Relaxed structures from a DFT study of Mg on Hf's site next to Y on Zr's site in HfZrO4 (Pc)

They can include metastable forms and reference structures, such as a clean host or a free molecule. Learned potentials proposed many of the starting structures, and made any amorphous part.

A periodic cell (Hf23MgO96YZr23, charge -1), relaxed in HSE06:
144
Lattice="-5.2703 -10.0914 5.0721 -5.2277 5.0457 -10.1443 5.2845 -5.0457 -10.1443" pbc="T T T"
Zr -0.111 -1.206 -17.695
O -1.354 0.236 -16.503
O -1.432 -4.919 -16.418
O -0.707 -2.119 -15.96
Mg 0.216 -3.813 -15.474
Hf -2.476 -6.304 -15.293
Hf -2.399 -1.157 -15.23
O -3.574 -5.092 -13.986
O -3.837 -0.178 -13.954
O -1.232 0.276 -14.001
O -0.671 -4.349 -13.7
O -4.444 -7.811 -13.511
O -1.814 -7.047 -13.448
O -4.569 -2.879 -13.371
O -2.03 -2.097 -13.414
O 0.335 -3.37 -13.297
Zr -2.725 -8.848 -12.698
Zr 2.51 -3.985 -12.682
Y -0.111 -1.21 -12.659
Zr -2.737 1.162 -12.695
Zr -0.012 -6.26 -12.629
Zr -5.36 -6.222 -12.647
Zr -2.728 -3.755 -12.598
O -3.988 -10.201 -11.453
O -1.374 -9.877 -11.421
O -4.027 -5.192 -11.41
O -1.386 -4.885 -11.385
O 3.858 -4.888 -11.406
O -4.001 -0.179 -11.405
O -1.381 0.225 -11.37
O 1.271 -5.247 -11.33
O 1.861 -2.804 -10.974
O -3.332 -7.839 -10.937
O -5.948 -7.22 -10.885
O -0.68 -7.249 -10.858
O -5.961 -2.185 -10.858
O -3.326 2.203 -10.876
O -3.354 -2.825 -10.823
O -0.777 -2.228 -10.751
Hf -2.446 -11.265 -10.191
Hf -5.063 -8.916 -10.146
Hf 0.21 -8.936 -10.134
Hf 2.835 -6.252 -10.11
Hf -2.422 -6.208 -10.138
Hf -5.068 -3.855 -10.127
Hf 0.195 -3.863 -10.128
Hf -2.421 -1.136 -10.111
Hf -5.046 1.173 -10.137
O -3.783 -10.233 -8.935
O -1.173 -9.945 -8.877
O -3.804 -5.214 -8.882
O 1.462 -5.224 -8.851
O -6.436 -4.866 -8.879
O -1.174 -4.859 -8.857
O 4.099 -4.883 -8.88
O -3.812 -0.154 -8.871
O -1.162 0.185 -8.861
O -6.424 0.178 -8.844
O -2.078 -12.313 -8.369
O -4.528 -7.899 -8.356
O 0.733 -2.85 -8.352
O -4.528 2.202 -8.367
O 0.723 -7.917 -8.347
O -7.168 -7.197 -8.322
O -1.899 -7.229 -8.346
O 3.346 -7.246 -8.338
O -4.552 -2.865 -8.308
O -7.181 -2.186 -8.324
O -1.937 -2.143 -8.269
Zr -0.178 -11.293 -7.608
Zr -2.766 -8.915 -7.6
Zr 2.495 -8.923 -7.571
Zr -5.396 -6.233 -7.6
Zr -0.128 -6.237 -7.597
Zr -8.025 -3.887 -7.638
Zr -2.769 -3.854 -7.594
Zr 2.495 -3.856 -7.601
Zr -5.375 -1.164 -7.554
Zr -0.134 -1.177 -7.597
Zr -2.784 1.198 -7.568
O 1.18 -10.309 -6.334
O -3.963 -10.212 -6.288
O -1.392 -9.907 -6.33
O -9.298 -5.237 -6.343
O -4.026 -5.225 -6.341
O 1.232 -5.217 -6.331
O -6.668 -4.862 -6.338
O -1.393 -4.863 -6.328
O -3.976 -0.223 -6.338
O -1.372 0.214 -6.322
O -8.624 -2.878 -5.857
O -3.357 2.252 -5.862
O -0.749 -12.324 -5.841
O -3.341 -7.861 -5.812
O 1.896 -7.883 -5.826
O -5.951 -7.213 -5.779
O -0.703 -7.238 -5.792
O -3.326 -2.885 -5.763
O 1.921 -2.849 -5.802
O -5.971 -2.216 -5.785
O -0.692 -2.185 -5.8
Hf 0.17 -13.992 -5.079
Hf -2.446 -11.266 -5.087
Hf -5.06 -8.906 -5.062
Hf 0.219 -8.901 -5.052
Hf -7.707 -6.222 -5.067
Hf -2.438 -6.219 -5.073
Hf -5.063 -3.884 -5.075
Hf 0.181 -3.875 -5.067
Hf -2.445 -1.172 -5.092
O -3.788 -10.26 -3.788
O -1.126 -9.952 -3.806
O -3.828 -5.254 -3.809
O -9.045 -5.159 -3.82
O -1.202 -4.874 -3.8
O -6.454 -4.825 -3.805
O -1.17 0.155 -3.804
O -3.701 -0.373 -3.694
O -1.898 -12.291 -3.29
O -7.169 -7.203 -3.268
O -1.926 -7.229 -3.271
O 0.734 -2.868 -3.283
O -1.871 -2.243 -3.276
O -4.549 -7.915 -3.242
O -4.554 -2.931 -3.235
Zr -2.772 -8.9 -2.517
Zr -5.411 -6.218 -2.538
Zr -0.15 -6.219 -2.528
Zr -2.77 -3.884 -2.537
Zr -0.15 -1.221 -2.541
O -4.033 -10.277 -1.257
O -1.418 -9.903 -1.256
O -4.028 -5.248 -1.251
O -1.405 -4.861 -1.242
O -3.343 -7.909 -0.706
O -5.966 -7.213 -0.716
O -3.354 -2.859 -0.737
O -0.724 -2.198 -0.724
Hf -2.462 -11.27 0.004
Hf -5.092 -8.916 -0.011
Hf -2.452 -6.223 0.024
O -3.837 -10.273 1.254
O -3.83 -5.227 1.281
O -4.607 -7.919 1.797

A periodic cell (Hf23MgO96YZr23, charge -3), relaxed in HSE06:
144
Lattice="-5.2703 -10.0914 5.0721 -5.2277 5.0457 -10.1443 5.2845 -5.0457 -10.1443" pbc="T T T"
Zr -0.108 -1.197 -17.743
O -1.41 -4.882 -16.5
O -1.366 0.191 -16.472
O -0.681 -2.184 -15.935
Hf -2.425 -6.217 -15.215
Hf 0.23 -3.895 -15.206
Hf -2.409 -1.175 -15.211
O -1.257 -4.781 -14.001
O -1.16 0.189 -13.955
O -3.828 -5.248 -13.944
O -3.79 -0.189 -13.949
O -1.958 -7.26 -13.46
O -4.556 -7.932 -13.395
O -4.521 -2.876 -13.407
O 0.736 -2.849 -13.402
O -1.908 -2.143 -13.382
Zr -2.752 -8.903 -12.683
Zr -5.378 -6.228 -12.676
Y -0.072 -6.23 -12.688
Zr -2.739 -3.876 -12.688
Zr 2.516 -3.909 -12.727
Zr -0.12 -1.185 -12.677
Zr -2.756 1.185 -12.689
O -4.016 -10.267 -11.404
O -1.377 -9.895 -11.408
O -4.001 -5.228 -11.404
O 1.338 -5.174 -11.356
O -1.395 -4.811 -11.364
O 3.907 -4.839 -11.39
O -4.006 -0.179 -11.422
O -1.381 0.197 -11.413
O -3.325 -7.888 -10.861
O -5.942 -7.226 -10.857
O -3.331 -2.84 -10.879
O 1.936 -2.82 -10.866
O -5.95 -2.192 -10.87
O -0.68 -2.174 -10.869
O -3.311 2.186 -10.88
O -0.721 -7.247 -10.721
Hf -2.423 -1.17 -10.159
Hf -2.419 -11.261 -10.14
Hf -5.048 -8.909 -10.146
Hf 0.206 -8.915 -10.13
Hf -2.411 -6.199 -10.117
Hf 2.837 -6.206 -10.148
Hf -5.038 -3.865 -10.14
Hf 0.218 -3.86 -10.137
Hf -5.046 1.179 -10.139
O -3.804 -10.258 -8.88
O -1.181 -9.896 -8.864
O -3.807 -5.204 -8.863
O 1.454 -5.236 -8.855
O -6.432 -4.864 -8.885
O -1.154 -4.868 -8.862
O 4.074 -4.865 -8.868
O -3.8 -0.181 -8.909
O -6.434 0.187 -8.883
O -1.189 0.167 -8.891
O -4.548 -2.857 -8.352
O -1.907 -2.184 -8.377
O -4.535 2.194 -8.357
O -1.913 -12.251 -8.331
O -4.543 -7.911 -8.33
O 0.706 -7.932 -8.3
O -7.161 -7.217 -8.334
O -1.943 -7.195 -8.267
O 3.333 -7.215 -8.312
O 0.732 -2.866 -8.33
O -7.177 -2.181 -8.345
Zr -0.147 -11.287 -7.601
Zr -2.771 -8.906 -7.593
Zr 2.486 -8.91 -7.598
Zr -5.391 -6.214 -7.604
Zr -0.141 -6.223 -7.602
Zr -8.031 -3.863 -7.607
Zr 2.485 -3.862 -7.598
Zr -5.389 -1.166 -7.594
Zr -0.186 -1.188 -7.554
Zr -2.758 1.142 -7.56
Zr -2.777 -3.806 -7.538
O -4.121 -0.073 -6.428
O -4.034 -10.264 -6.334
O 1.212 -10.269 -6.329
O -1.408 -9.907 -6.324
O -4.018 -5.265 -6.33
O -9.268 -5.237 -6.331
O 1.231 -5.229 -6.327
O -6.653 -4.868 -6.345
O -1.393 -4.882 -6.326
O -1.342 0.24 -6.349
O -0.699 -12.267 -5.774
O -3.332 -7.923 -5.768
O 1.924 -7.907 -5.773
O -5.956 -7.237 -5.789
O -0.697 -7.243 -5.779
O -8.612 -2.854 -5.812
O -3.36 -2.863 -5.826
O 1.948 -2.871 -5.777
O -5.975 -2.183 -5.786
O -0.693 -2.227 -5.837
O -3.334 2.232 -5.801
Hf 0.186 -13.972 -5.076
Hf -2.454 -11.268 -5.064
Hf -5.081 -8.925 -5.055
Hf 0.179 -8.923 -5.064
Hf -7.691 -6.222 -5.063
Hf -2.44 -6.233 -5.075
Hf -5.024 -3.853 -5.072
Hf 0.171 -3.85 -5.078
Mg -2.395 -1.239 -4.964
O -3.781 -0.112 -3.878
O -3.824 -10.269 -3.805
O -1.198 -9.907 -3.797
O -3.815 -5.314 -3.811
O -9.079 -5.221 -3.809
O -6.456 -4.89 -3.815
O -1.191 -4.873 -3.808
O -1.15 0.208 -3.762
O -7.179 -7.234 -3.256
O -1.914 -7.236 -3.258
O -4.52 -3.02 -3.277
O 0.718 -2.87 -3.276
O -1.928 -12.259 -3.248
O -4.564 -7.937 -3.241
O -1.898 -2.189 -3.135
Zr -2.789 -8.915 -2.526
Zr -5.41 -6.225 -2.536
Zr -0.15 -6.229 -2.533
Zr -2.781 -3.866 -2.544
Zr -0.179 -1.183 -2.541
O -4.012 -10.3 -1.256
O -1.4 -9.905 -1.261
O -4.029 -5.243 -1.252
O -1.396 -4.868 -1.254
O -3.347 -7.914 -0.72
O -5.959 -7.206 -0.692
O -3.356 -2.852 -0.701
O -0.701 -2.167 -0.667
Hf -2.454 -11.26 0.001
Hf -5.119 -8.948 -0.008
Hf -2.459 -6.227 -0.001
O -3.826 -10.269 1.262
O -3.832 -5.232 1.275
O -4.567 -7.907 1.813

A periodic cell (Hf23MgO96YZr23, charge -1), relaxed in DD-r2SCAN (20.5% exact exchange):
144
Lattice="-5.2573 -10.0683 5.0593 -5.2122 5.0342 -10.1186 5.2723 -5.0342 -10.1186" pbc="T T T"
Zr -0.107 -1.203 -17.645
O -1.342 0.236 -16.455
O -1.421 -4.904 -16.367
O -0.696 -2.114 -15.896
Mg 0.22 -3.813 -15.424
Hf -2.469 -6.288 -15.246
Hf -2.389 -1.155 -15.184
O -1.232 0.279 -13.962
O -3.585 -5.096 -13.941
O -3.833 -0.185 -13.918
O -0.695 -4.344 -13.674
O -4.441 -7.806 -13.462
O -1.82 -7.025 -13.399
O -2.034 -2.082 -13.36
O -4.565 -2.885 -13.321
O 0.31 -3.378 -13.228
Zr -2.719 -8.831 -12.66
Zr -2.728 1.157 -12.658
Zr -5.342 -6.202 -12.615
Zr -0.016 -6.241 -12.597
Zr 2.503 -3.977 -12.649
Zr -2.723 -3.75 -12.563
Y -0.104 -1.211 -12.623
O -3.97 -10.183 -11.417
O -1.363 -9.852 -11.385
O -4.007 -5.184 -11.373
O -1.373 -4.869 -11.352
O 3.854 -4.872 -11.373
O -3.983 -0.182 -11.372
O 1.278 -5.243 -11.3
O -1.369 0.227 -11.337
O -3.32 -7.825 -10.892
O 1.855 -2.8 -10.938
O -5.928 -7.199 -10.842
O -0.676 -7.228 -10.814
O -3.339 -2.825 -10.778
O -5.941 -2.175 -10.811
O -3.315 2.194 -10.83
O -0.768 -2.214 -10.701
Hf -2.441 -11.238 -10.159
Hf -5.05 -8.896 -10.115
Hf 0.207 -8.917 -10.103
Hf -2.417 -6.191 -10.108
Hf 2.828 -6.237 -10.079
Hf 0.194 -3.858 -10.102
Hf -5.055 -3.849 -10.095
Hf -2.416 -1.13 -10.082
Hf -5.034 1.168 -10.106
O -3.777 -10.213 -8.91
O -1.177 -9.915 -8.852
O -3.802 -5.21 -8.856
O 4.079 -4.864 -8.855
O -6.427 -4.848 -8.854
O 1.45 -5.218 -8.829
O -1.179 -4.839 -8.834
O -3.813 -0.163 -8.848
O -6.417 0.187 -8.819
O -1.17 0.194 -8.836
O -2.079 -12.273 -8.33
O -4.524 -7.89 -8.319
O 0.713 -7.91 -8.309
O -7.157 -7.172 -8.288
O -1.901 -7.201 -8.311
O 3.329 -7.217 -8.298
O -4.549 -2.869 -8.271
O 0.725 -2.856 -8.318
O -7.17 -2.17 -8.287
O -4.525 2.184 -8.33
O -1.941 -2.126 -8.231
Zr -0.178 -11.267 -7.586
Zr -2.758 -8.894 -7.577
Zr -5.382 -6.217 -7.575
Zr -0.127 -6.219 -7.574
Zr -8.005 -3.88 -7.613
Zr -2.761 -3.846 -7.57
Zr 2.49 -3.849 -7.577
Zr -0.134 -1.174 -7.576
Zr 2.488 -8.904 -7.545
Zr -5.363 -1.16 -7.53
Zr -2.777 1.191 -7.544
O 1.182 -10.288 -6.311
O -3.947 -10.19 -6.268
O -1.382 -9.881 -6.307
O -9.266 -5.228 -6.32
O -4.008 -5.217 -6.318
O 1.237 -5.209 -6.311
O -6.644 -4.847 -6.316
O -1.382 -4.849 -6.307
O -3.959 -0.228 -6.32
O -1.361 0.216 -6.302
O -0.746 -12.292 -5.809
O 1.893 -7.87 -5.791
O -3.331 -7.847 -5.777
O -0.7 -7.217 -5.76
O -8.598 -2.875 -5.825
O 1.919 -2.848 -5.77
O -5.954 -2.208 -5.751
O -0.687 -2.177 -5.768
O -3.346 2.237 -5.824
O -5.934 -7.192 -5.746
O -3.315 -2.884 -5.729
Hf 0.167 -13.962 -5.062
Hf -2.443 -11.238 -5.07
Hf -2.434 -6.201 -5.055
Hf -5.052 -3.878 -5.056
Hf 0.181 -3.869 -5.051
Hf -2.44 -1.168 -5.076
Hf -5.049 -8.888 -5.045
Hf 0.213 -8.883 -5.036
Hf -7.689 -6.206 -5.048
O -3.79 -10.245 -3.778
O -1.138 -9.92 -3.794
O -9.033 -5.16 -3.805
O -3.828 -5.247 -3.796
O -1.207 -4.854 -3.789
O -6.447 -4.808 -3.793
O -1.176 0.161 -3.794
O -3.708 -0.365 -3.697
O -1.901 -12.252 -3.269
O 0.721 -2.873 -3.259
O -4.546 -7.908 -3.218
O -7.161 -7.176 -3.242
O -1.931 -7.2 -3.247
O -4.552 -2.931 -3.211
O -1.88 -2.222 -3.25
Zr -2.765 -8.883 -2.508
Zr -5.398 -6.204 -2.525
Zr -0.15 -6.204 -2.518
Zr -2.764 -3.875 -2.524
Zr -0.149 -1.217 -2.53
O -4.014 -10.257 -1.25
O -1.406 -9.876 -1.248
O -4.012 -5.239 -1.242
O -1.395 -4.847 -1.234
O -3.331 -7.896 -0.686
O -5.949 -7.194 -0.694
O -3.343 -2.859 -0.714
O -0.72 -2.189 -0.704
Hf -2.456 -11.243 0.007
Hf -5.079 -8.899 -0.006
Hf -2.448 -6.206 0.029
O -3.836 -10.258 1.253
O -3.831 -5.225 1.281
O -4.603 -7.914 1.809

A periodic cell (Hf23MgO96YZr23, charge -3), relaxed in DD-r2SCAN (20.5% exact exchange):
144
Lattice="-5.2573 -10.0683 5.0593 -5.2122 5.0342 -10.1186 5.2723 -5.0342 -10.1186" pbc="T T T"
Zr -0.102 -1.193 -17.699
O -1.392 -4.867 -16.456
O -1.35 0.194 -16.431
O -0.672 -2.176 -15.883
Hf -2.414 -6.201 -15.176
Hf 0.234 -3.891 -15.169
Hf -2.399 -1.171 -15.173
O -1.255 -4.765 -13.968
O -3.822 -5.243 -13.912
O -3.785 -0.196 -13.918
O -1.162 0.195 -13.923
O -1.96 -7.23 -13.413
O -4.513 -2.881 -13.363
O 0.729 -2.856 -13.358
O -4.549 -7.927 -13.349
O -1.908 -2.129 -13.339
Zr -2.74 -8.885 -12.652
Y -0.067 -6.217 -12.657
Zr -2.728 -3.868 -12.656
Zr 2.513 -3.903 -12.696
Zr -2.745 1.18 -12.658
Zr -5.36 -6.213 -12.645
Zr -0.115 -1.182 -12.646
O -3.993 -10.247 -11.375
O -1.362 -9.869 -11.378
O -3.98 -5.22 -11.375
O 3.907 -4.825 -11.362
O -3.984 -0.183 -11.393
O -1.366 0.2 -11.384
O 1.343 -5.165 -11.328
O -1.381 -4.797 -11.335
O -3.309 -7.875 -10.819
O -5.919 -7.206 -10.816
O -3.317 -2.837 -10.839
O 1.937 -2.819 -10.825
O -5.927 -2.183 -10.829
O -0.673 -2.166 -10.83
O -3.296 2.176 -10.84
O -0.71 -7.224 -10.678
Hf -2.41 -11.234 -10.115
Hf -5.032 -8.892 -10.121
Hf 0.208 -8.898 -10.105
Hf -2.403 -6.183 -10.092
Hf 2.832 -6.19 -10.124
Hf -5.023 -3.86 -10.115
Hf 0.218 -3.855 -10.112
Hf -2.414 -1.166 -10.135
Hf -5.03 1.174 -10.114
O -3.8 -10.244 -8.86
O -6.42 -4.846 -8.865
O -3.797 -0.191 -8.889
O -6.423 0.193 -8.862
O -1.192 0.175 -8.872
O -1.184 -9.866 -8.845
O -3.802 -5.201 -8.845
O 1.444 -5.232 -8.837
O -1.158 -4.848 -8.84
O 4.056 -4.847 -8.85
O -1.913 -12.214 -8.3
O -4.536 -7.906 -8.299
O 0.699 -7.926 -8.267
O -7.148 -7.19 -8.302
O 3.319 -7.188 -8.281
O -4.541 -2.864 -8.319
O 0.723 -2.871 -8.297
O -7.162 -2.165 -8.312
O -1.908 -2.168 -8.348
O -4.527 2.176 -8.326
O -1.944 -7.168 -8.236
Zr -0.143 -11.259 -7.583
Zr -2.76 -8.887 -7.575
Zr 2.484 -8.892 -7.58
Zr -5.373 -6.2 -7.585
Zr -0.137 -6.208 -7.585
Zr -8.006 -3.856 -7.588
Zr 2.481 -3.856 -7.58
Zr -5.369 -1.164 -7.575
Zr -2.764 -3.801 -7.519
Zr -0.183 -1.183 -7.536
Zr -2.748 1.138 -7.543
O -4.096 -0.082 -6.408
O 1.22 -10.251 -6.313
O -4.012 -10.245 -6.318
O -1.393 -9.881 -6.309
O -3.996 -5.257 -6.314
O -9.234 -5.23 -6.316
O 1.238 -5.222 -6.311
O -6.624 -4.853 -6.327
O -1.379 -4.868 -6.309
O -1.328 0.245 -6.334
O -5.934 -7.217 -5.762
O -0.689 -7.223 -5.752
O -8.583 -2.852 -5.783
O -3.345 -2.862 -5.796
O -5.954 -2.176 -5.757
O -0.688 -2.215 -5.808
O -3.321 2.223 -5.775
O -0.692 -12.235 -5.745
O -3.317 -7.91 -5.74
O 1.924 -7.894 -5.746
O 1.947 -2.869 -5.749
Hf 0.187 -13.942 -5.064
Hf -2.446 -11.241 -5.051
Hf 0.181 -8.906 -5.052
Hf -7.67 -6.207 -5.051
Hf -2.431 -6.218 -5.063
Hf -5.01 -3.848 -5.059
Hf 0.171 -3.843 -5.066
Hf -5.066 -8.908 -5.043
Mg -2.39 -1.233 -4.953
O -3.774 -0.119 -3.871
O -3.822 -10.255 -3.797
O -1.202 -9.877 -3.79
O -3.812 -5.31 -3.806
O -9.062 -5.219 -3.803
O -6.447 -4.872 -3.808
O -1.195 -4.855 -3.801
O -1.153 0.211 -3.759
O -4.52 -3.029 -3.255
O 0.707 -2.875 -3.257
O -1.93 -12.22 -3.229
O -4.558 -7.93 -3.222
O -7.166 -7.207 -3.237
O -1.915 -7.209 -3.239
O -1.905 -2.171 -3.116
Zr -2.78 -8.897 -2.52
Zr -5.393 -6.21 -2.53
Zr -0.147 -6.214 -2.528
Zr -2.771 -3.859 -2.539
Zr -0.176 -1.178 -2.537
O -3.992 -10.28 -1.252
O -1.387 -9.879 -1.257
O -1.383 -4.853 -1.251
O -4.007 -5.236 -1.249
O -3.333 -7.9 -0.705
O -5.938 -7.185 -0.676
O -3.343 -2.851 -0.686
O -0.694 -2.159 -0.654
Hf -2.447 -11.233 0.001
Hf -5.104 -8.929 -0.007
Hf -2.451 -6.211 -0.001
O -3.822 -10.253 1.256
O -3.83 -5.228 1.269
O -4.561 -7.901 1.82

A periodic cell (Hf23MgO96YZr23, charge -1), relaxed in r2SCAN:
144
Lattice="-5.2808 -10.1022 5.078 -5.2348 5.0511 -10.1561 5.2962 -5.0511 -10.1561" pbc="T T T"
Zr -0.106 -1.208 -17.713
O -1.35 0.24 -16.513
O -1.429 -4.92 -16.423
O -0.7 -2.122 -15.956
Mg 0.222 -3.826 -15.479
Hf -2.477 -6.31 -15.302
Hf -2.398 -1.159 -15.245
O -3.594 -5.113 -13.992
O -3.845 -0.188 -13.97
O -1.232 0.283 -14.013
O -0.704 -4.367 -13.728
O -4.465 -7.835 -13.512
O -1.831 -7.049 -13.449
O -4.586 -2.894 -13.372
O -2.041 -2.088 -13.415
O 0.323 -3.379 -13.282
Zr -2.729 -8.86 -12.709
Zr -5.363 -6.223 -12.663
Zr 2.516 -3.99 -12.697
Y -0.105 -1.211 -12.672
Zr -2.74 1.161 -12.709
Zr -0.015 -6.266 -12.644
Zr -2.732 -3.761 -12.61
O -3.991 -10.216 -11.457
O -1.373 -9.885 -11.423
O -4.027 -5.201 -11.411
O -1.382 -4.885 -11.389
O 3.87 -4.889 -11.412
O -4.002 -0.184 -11.411
O -1.377 0.228 -11.378
O 1.281 -5.261 -11.339
O 1.865 -2.808 -10.973
O -3.334 -7.848 -10.93
O -0.678 -7.256 -10.85
O -5.954 -7.225 -10.88
O -3.329 2.203 -10.868
O -3.354 -2.831 -10.815
O -5.966 -2.185 -10.849
O -0.772 -2.225 -10.742
Hf -2.452 -11.277 -10.199
Hf -5.071 -8.926 -10.156
Hf 0.21 -8.949 -10.142
Hf 2.842 -6.259 -10.12
Hf -2.426 -6.212 -10.147
Hf -5.077 -3.861 -10.135
Hf 0.196 -3.871 -10.14
Hf -2.424 -1.134 -10.121
Hf -5.054 1.171 -10.147
O -3.792 -10.249 -8.943
O -1.178 -9.947 -8.883
O -3.814 -5.23 -8.888
O 1.461 -5.239 -8.862
O -6.45 -4.862 -8.887
O -1.179 -4.853 -8.866
O 4.103 -4.878 -8.887
O -3.824 -0.166 -8.881
O -6.44 0.189 -8.851
O -1.169 0.196 -8.869
O -2.092 -12.313 -8.363
O -4.548 -7.919 -8.35
O -4.549 2.188 -8.362
O 0.711 -7.94 -8.34
O -7.193 -7.194 -8.319
O -1.914 -7.223 -8.341
O 3.339 -7.24 -8.331
O -4.572 -2.881 -8.302
O 0.723 -2.868 -8.349
O -7.204 -2.176 -8.318
O -1.952 -2.131 -8.264
Zr -0.176 -11.305 -7.614
Zr -2.769 -8.925 -7.608
Zr 2.501 -8.935 -7.575
Zr -5.404 -6.238 -7.606
Zr -0.126 -6.241 -7.605
Zr -8.039 -3.893 -7.645
Zr -2.771 -3.859 -7.6
Zr 2.502 -3.862 -7.609
Zr -5.385 -1.164 -7.56
Zr -0.133 -1.178 -7.605
Zr -2.787 1.195 -7.576
O 1.184 -10.323 -6.33
O -3.968 -10.226 -6.288
O -1.391 -9.913 -6.326
O -9.31 -5.247 -6.341
O -4.028 -5.236 -6.339
O 1.24 -5.227 -6.332
O -6.676 -4.862 -6.336
O -1.391 -4.864 -6.327
O -3.978 -0.23 -6.339
O -1.37 0.218 -6.323
O -0.749 -12.336 -5.828
O -3.345 -7.871 -5.796
O 1.902 -7.893 -5.81
O -5.96 -7.219 -5.766
O -0.703 -7.244 -5.779
O -8.636 -2.883 -5.845
O 1.927 -2.854 -5.789
O -5.978 -2.217 -5.768
O -0.691 -2.187 -5.788
O -3.362 2.249 -5.848
O -3.329 -2.891 -5.748
Hf 0.168 -14.01 -5.083
Hf -2.452 -11.276 -5.091
Hf -5.069 -8.917 -5.065
Hf 0.216 -8.912 -5.056
Hf -7.722 -6.228 -5.07
Hf -2.443 -6.222 -5.076
Hf -5.073 -3.891 -5.078
Hf 0.183 -3.883 -5.073
Hf -2.45 -1.172 -5.098
O -3.802 -10.282 -3.791
O -1.137 -9.95 -3.807
O -3.84 -5.268 -3.81
O -9.068 -5.179 -3.819
O -1.208 -4.867 -3.802
O -6.47 -4.822 -3.806
O -1.178 0.164 -3.808
O -3.722 -0.37 -3.712
O -1.914 -12.29 -3.281
O -7.196 -7.199 -3.256
O -1.942 -7.223 -3.26
O 0.721 -2.886 -3.272
O -1.891 -2.228 -3.261
O -4.57 -7.937 -3.23
O -4.575 -2.944 -3.224
Zr -2.776 -8.912 -2.52
Zr -5.421 -6.225 -2.537
Zr -0.15 -6.224 -2.53
Zr -2.775 -3.889 -2.536
Zr -0.149 -1.221 -2.543
O -4.036 -10.292 -1.251
O -1.416 -9.908 -1.249
O -4.033 -5.258 -1.242
O -1.404 -4.863 -1.235
O -3.347 -7.919 -0.686
O -5.977 -7.221 -0.695
O -3.359 -2.866 -0.714
O -0.723 -2.199 -0.705
Hf -2.466 -11.281 0.004
Hf -5.102 -8.928 -0.009
Hf -2.458 -6.228 0.028
O -3.85 -10.296 1.258
O -3.843 -5.245 1.287
O -4.628 -7.943 1.814
